Simulation summary

We ran ωB97M(2)//PBE0-D3(BJ) on the gas-phase reaction Ir(Me-amd)(cod) + H2 → IrH(cod) + HMe-amd (Me-amd: N,N'-dimethylacetamidinato, cod: 1,5-cyclooctadiene) (remark: not checked against measurements) and found that its reaction enthalpy at 298 K is 181.5 kJ/mol.